First-principles data

The (0001) surface of Ni3S2 [R32] (14.0 Å film) was studied in r2SCAN+rVV10 (remark: doubtful: it includes the strain energy of another functional's geometry), where its surface energy γ equals 1.70 J m-2.
Within PET-MAD-S 1.6 (machine-learned potential), zinc-blende indium(III) nitride(110) surface (slab thickness = 8.8 Å) is found to have a surface energy γ of 1.51 J m-2.
AlIr(11-20) surface [R-3m, rhombohedral] (slab thickness = 8.4 Å) was studied in LDA, where its surface energy γ equals 2.42 J m-2.
Ta2NbRu3(110) surface [P4/mmm, tetragonal] (slab thickness = 4.3 Å) was studied in PBE (remark: doubtful: it includes the strain energy of another functional's geometry), where its surface energy γ equals 2.42 J m-2.
The (100) surface of LiC [Immm] (5.4 Å film) was studied in optB88-vdW (remark: doubtful: it includes the strain energy of another functional's geometry), where its surface energy γ equals 0.76 J m-2.
BaTeS2(100) surface [P-42_1m, tetragonal] (slab thickness = 3.6 Å) was studied in MACE-MPA-0+D3(BJ) (machine-learned potential), where its surface energy γ equals 0.57 J m-2.
B20 nickel monosilicide(110) surface (slab thickness = 9.5 Å) was studied in r2SCAN+rVV10 (remark: doubtful: it includes the strain energy of another functional's geometry), where its surface energy γ equals 1.35 J m-2.
α-quartz silicon dioxide(0001) surface [P3_221, trigonal] (slab thickness = 5.5 Å) was studied in PBEsol+D3 (remark: doubtful: it includes the strain energy of another functional's geometry), where its surface energy γ equals 2.41 J m-2. In the lab, SiO2 (quartz, P3121) shows a mean surface energy of 0.78 J/m² (powder).
InGaAlP3(11-20) surface [P3m1, trigonal] (slab thickness = 4.0 Å) was studied in MACE-MPA-0 (machine-learned potential), where its surface energy γ equals 0.59 J m-2.
The (111) surface of Ru2P [Fm-3m] (6.3 Å film) was studied in MACE-MPA-0 (machine-learned potential), where its surface energy γ equals 1.65 J m-2.
Within SevenNet-l3i5 (machine-learned potential), KNaF2(11-20) surface [R-3m, rhombohedral] (slab thickness = 7.0 Å) is found to have a surface energy γ of 0.41 J m-2.
Within PET-OMat-S (machine-learned potential), Ni2MnFe(110) surface [P4/mmm, tetragonal] (slab thickness = 5.6 Å) is found to have a surface energy γ of 2.16 J m-2.
Within PBE, the (10-10) surface of Al2NP [R-3m] (5.4 Å film) (remark: doubtful: it includes the strain energy of another functional's geometry) is found to have a surface energy γ of 0.67 J m-2.
SrZn2Si2(010) surface [Imm2, orthorhombic] (slab thickness = 4.4 Å) was studied in PBEsol, where its surface energy γ equals 1.04 J m-2.
Within rigid-ion Morse (force field), the (010) surface of MgZnO2 [C2/m] (4.5 Å film) is found to have a surface energy γ of 2.02 J m-2.
Al3P2As(100) surface [I-4m2, tetragonal] (slab thickness = 7.9 Å) was studied in r2SCAN+D3(BJ) (remark: doubtful: it includes the strain energy of another functional's geometry), where its surface energy γ equals 1.10 J m-2.
manganese phosphide(001) surface [Pnma, orthorhombic] (slab thickness = 8.7 Å) was studied in r2SCAN (remark: doubtful: it includes the strain energy of another functional's geometry), where its surface energy γ equals 2.42 J m-2.
CsCl-type TiFe(110) surface (slab thickness = 8.2 Å) was studied in WC (remark: doubtful: it includes the strain energy of another functional's geometry), where its surface energy γ equals 2.82 J m-2.
Within WC, face-centered cubic iridium(001) surface (slab thickness = 5.8 Å) (remark: doubtful: it includes the strain energy of another functional's geometry) is found to have a surface energy γ of 3.23 J m-2.
AuCuSn8(010) surface [C222, orthorhombic] (slab thickness = 18.3 Å) was studied in SevenNet-l3i5 (machine-learned potential), where its surface energy γ equals 0.21 J m-2.
Within r2SCAN, AlB2-type lutetium diboride(11-20) surface (slab thickness = 11.3 Å) is found to have a surface energy γ of 2.59 J m-2.
MgZn2S2Se(11-20) surface [P3m1, trigonal] (slab thickness = 5.9 Å) was studied in PET-OMAD-S (machine-learned potential), where its surface energy γ equals 0.47 J m-2.
Within r2SCAN, Mg5ZnO6(010) surface [Cmmm, orthorhombic] (slab thickness = 6.3 Å) is found to have a surface energy γ of 1.08 J m-2.
Ti2CN(10-10) surface [R-3m, rhombohedral] (slab thickness = 5.2 Å) was studied in PBEsol, where its surface energy γ equals 3.90 J m-2.
sodium bismuth sulfide(100) surface [Fdd2, orthorhombic] (slab thickness = 6.1 Å) was studied in revPBE+D3(BJ) (remark: doubtful: it includes the strain energy of another functional's geometry), where its surface energy γ equals 0.89 J m-2.
AgAsO2(001) surface [C2, monoclinic] (slab thickness = 18.9 Å) was studied in SevenNet-l3i5+D3(BJ) (machine-learned potential), where its surface energy γ equals 0.50 J m-2.
Within PBE, L11 PtCu(10-10) surface (slab thickness = 4.7 Å) is found to have a surface energy γ of 1.77 J m-2.
Within PET-OMat-S (machine-learned potential), Nb3Al8(110) surface [C2/m, monoclinic] (slab thickness = 7.1 Å) is found to have a surface energy γ of 1.85 J m-2.
Within PBEsol, VGe2Sb(11-20) surface [R3m, rhombohedral] (slab thickness = 3.6 Å) is found to have a surface energy γ of 0.77 J m-2.
Within MACE-MPA-0 (machine-learned potential), Mo3B2(100) surface [P4/mbm, tetragonal] (slab thickness = 6.0 Å) is found to have a surface energy γ of 3.01 J m-2.
Within PBE+D3(BJ), the (11-20) surface of Cd2Zn3S5 [R3m] (7.8 Å film) (remark: doubtful: it includes the strain energy of another functional's geometry) is found to have a surface energy γ of 0.54 J m-2.
Within PET-OMAD-S (machine-learned potential), Au2AgSn(001) surface [Cmcm, orthorhombic] (slab thickness = 7.4 Å) is found to have a surface energy γ of 0.61 J m-2.